formula & symmetry & system & theory & remark & result \\
\hline
beta-germanium nitride & - & biaxially strained by +2% in the (0001) plane, cell otherwise fixed & PBE0@PBE & - & calculated direct band gap 3.308 eV \\
RbInSe & Cmcm & - & PBE & - & volume 33.7 Å³ per atom \\
4H-silicon carbide & - & uniaxially strained by -0.8% along [0001] & PBEsol & - & strain-induced change in total energy 1.135 meV atom⁻¹; σ (uniaxial, tension positive) -4.329 GPa \\
ZrTa$_{2}$N$_{3}$ (zirconium tantalum nitride) & P-3m1, no. 164 & - & PBE & - & volume 11.2 Å³ per atom \\
Bi1 In1 O2 S1 & I4mm, no. 107 & - & vdW-DF-cx & doubtful: the gap is so narrow that the bands may be inverted & m$_{e}$* 0.54 m_e \\
intermetallic Ni$_{2}$CuSn & P4/mmm, no. 123 & P4/mmm atomic arrangement with 67% mixed pairs & PBE & - & mass density 9.156 g cm⁻³; average nearest-neighbor distance 2.595 Å; unit-cell edge length a 6.301 Å; cell length c 5.475 Å \\
Zr2NbHfSi4 & Pm & - & PBE & doubtful: it includes the strain energy of another functional's geometry & ΔH$_{f}$ -0.83 eV/atom \\
Hf$_{3}$Ta$_{3}$Al$_{6}$C$_{10}$ (hafnium tantalum aluminum carbide) & P-3m1, no. 164 & - & AM05 & - & DOS near E$_{F}$ (about ±0.4 eV) 0.171 states/eV per atom \\